First-principles data

## a free-standing (011) film of 8 cation layers cut from polar orthorhombic (Pca21) HfO2, polar axis c, with 1 × (Cl⁻ added on the positive face and H⁺ added on the negative face) per 37 Å² cell
r2SCAN+rVV10 results
remark: not checked against measurements; the bare film is only metastable
E(products) − E(reactants) per pair of charges put on the faces when the bare slab takes up HCl: -3.569 eV

## a free-standing (101) film of 4 cation layers cut from polar orthorhombic (Pca21) Hf0.5Zr0.5O2, polar axis c, Hf and Zr in alternate planes, with 1 × (OH⁻ added on the positive face and H⁺ added on the negative face) per 37 Å² cell
r2SCAN+rVV10 results
remark: not checked against measurements; the bare film is only metastable
E(products) − E(reactants) per pair of charges put on the faces when the bare slab takes up H2O: -2.978 eV

## Pca2_1 ZrO2 (001) slab in vacuum (6 cation layers), c-axis polarization, per 27 Å² cell: 1 extra NH2⁻ on the positive side, 1 extra H⁺ on the negative side
PBEsol on r2SCAN+rVV10 geometries results
remark: not checked against measurements; rough, as the bare film leaves this phase
E(products) − E(reactants) per pair of charges put on the faces when the bare slab takes up NH3: -0.192 eV